r²SCAN+U run on InCrF4 (space group C2/c) finished: NN Cr–F separation = 1.89 Å, NN In–F separation = 2.45 Å
r²SCAN+U run on CdNi2F6 (space group P4_2/mnm) finished: NN Ni–F separation = 2.01 Å, NN Cd–F separation = 2.18 Å
r²SCAN run on L13 Pt3Cu finished: NN Pt–Cu separation = 2.72 Å, Pt–Pt nearest-neighbor distance = 2.72 Å
r²SCAN run on K2Na3P3O10 (space group C2/c) finished: NN P–O separation = 1.50 Å, NN Na–O separation = 2.34 Å, NN K–O separation = 2.77 Å
r²SCAN run on Ni4Cu2Zn (space group C2/m) finished: Cu–Cu nearest-neighbor distance = 2.48 Å, Ni–Ni nearest-neighbor distance = 2.48 Å, NN Ni–Zn separation = 2.48 Å
r²SCAN+rVV10 run on Sr3GaO (space group Pm-3m) finished: NN Sr–O separation = 2.55 Å, NN Sr–Ga separation = 3.61 Å
r²SCAN run on CeEuAu2 (space group P21/m) finished: Au–Au nearest-neighbor distance = 3.00 Å, NN Eu–Au separation = 3.12 Å, NN Ce–Au separation = 3.13 Å
r²SCAN+rVV10 run on Pb3Sn2GeTe6 (space group C2/m) finished: NN Ge–Te separation = 3.03 Å, NN Sn–Te separation = 3.13 Å, NN Pb–Te separation = 3.21 Å
r²SCAN run on Ca8PdZn2 (space group C2/m) finished: NN Ca–Zn separation = 3.05 Å, NN Ca–Pd separation = 3.07 Å
r²SCAN+rVV10 run on C10H4ClMnO4S (space group P-1) finished: NN H–C separation = 1.08 Å, NN C–O separation = 1.14 Å, C–C nearest-neighbor distance = 1.38 Å, NN C–Cl separation = 1.74 Å, NN C–S separation = 1.78 Å, NN Mn–C separation = 1.79 Å
r²SCAN run on Ba3Al(BO3)3 (space group R-3) finished: NN B–O separation = 1.38 Å, NN Al–O separation = 1.91 Å, NN Ba–O separation = 2.72 Å
r²SCAN+rVV10 run on RhIrBi6 (space group C2/m) finished: NN Rh–Bi separation = 2.70 Å, NN Ir–Bi separation = 2.71 Å
r²SCAN run on Ca2Rh4Ge3Sb (space group P-4m2) finished: NN Rh–Ge separation = 2.45 Å, NN Rh–Sb separation = 2.56 Å, NN Ca–Rh separation = 3.26 Å
r²SCAN run on Zr6RuRh (space group I4/mmm) finished: NN Zr–Rh separation = 2.83 Å, NN Zr–Ru separation = 2.83 Å, Zr–Zr nearest-neighbor distance = 3.13 Å
r²SCAN+rVV10 run on Cs2RbNbTe4 (space group I-42m) finished: NN Nb–Te separation = 2.63 Å, NN Rb–Te separation = 3.56 Å, NN Cs–Te separation = 3.71 Å
r²SCAN run on Rh3Zn2Ge (space group P-3m1) finished: NN Rh–Ge separation = 2.56 Å, NN Rh–Zn separation = 2.56 Å
r²SCAN+rVV10 run on C10H12N2O2 (space group P2_1) finished: NN C–H separation = 1.08 Å, NN C–O separation = 1.22 Å, NN C–N separation = 1.34 Å
r²SCAN run on Rb2ScPuO6 (space group Fm-3m) finished: NN Pu–O separation = 2.02 Å, NN Sc–O separation = 2.15 Å, NN Rb–O separation = 2.95 Å
r²SCAN run on Zr5Si3Bi (space group P6_3/mcm) finished: NN Zr–Si separation = 2.68 Å, NN Zr–Bi separation = 2.88 Å, Zr–Zr nearest-neighbor distance = 2.92 Å
r²SCAN run on CaPd3F9 (space group Cc) finished: NN Pd–F separation = 1.95 Å, NN Ca–F separation = 2.17 Å
r²SCAN+rVV10 run on Fr4O5Te (space group I4) finished: NN O–Te separation = 1.86 Å, NN Fr–O separation = 2.98 Å
r²SCAN run on Ra3Sc2AmO9 (space group P-3m1) finished: NN Sc–O separation = 2.05 Å, NN Am–O separation = 2.08 Å, NN Ra–O separation = 2.96 Å
r²SCAN run on Mn3Fe (space group P21/m) finished: NN Mn–Fe separation = 2.50 Å, Mn–Mn nearest-neighbor distance = 2.52 Å
r²SCAN+rVV10 run on CsSrNpCl6 (space group P-31c) finished: NN Np–Cl separation = 2.75 Å, NN Sr–Cl separation = 2.88 Å, NN Cs–Cl separation = 3.43 Å
r²SCAN+rVV10 run on Ba3TiBi3 (space group Cmce) finished: NN Ti–Bi separation = 2.78 Å, NN Ba–Bi separation = 3.48 Å, NN Ba–Ti separation = 3.55 Å
r²SCAN+rVV10 run on C14H14N2NiO5S2 (space group P-1) finished: NN H–O separation = 0.98 Å, NN H–C separation = 1.08 Å, NN C–O separation = 1.25 Å, NN N–C separation = 1.34 Å, C–C nearest-neighbor distance = 1.38 Å, NN C–S separation = 1.74 Å
r²SCAN run on Ta4CuSi (space group I422) finished: NN Cu–Si separation = 2.49 Å, NN Ta–Cu separation = 2.65 Å
r²SCAN run on CaLa14Y (space group P4/mmm) finished: La–La nearest-neighbor distance = 3.68 Å, NN La–Y separation = 3.70 Å, NN Ca–La separation = 3.80 Å
r²SCAN run on TbPdGa (space group Pnma) finished: NN Pd–Ga separation = 2.59 Å, NN Tb–Pd separation = 2.90 Å
r²SCAN+rVV10 run on Tl4Nb2S11 (space group P-1) finished: S–S nearest-neighbor distance = 2.07 Å, NN Nb–S separation = 2.28 Å, NN Tl–S separation = 2.95 Å
r²SCAN run on LaRh3Si2 (space group P6/mmm) finished: NN Rh–Si separation = 2.44 Å, NN La–Si separation = 3.25 Å
r²SCAN+U run on InGaUCl6 (space group P-31c) finished: NN U–Cl separation = 2.64 Å, NN Ga–Cl separation = 2.99 Å, NN In–Cl separation = 3.19 Å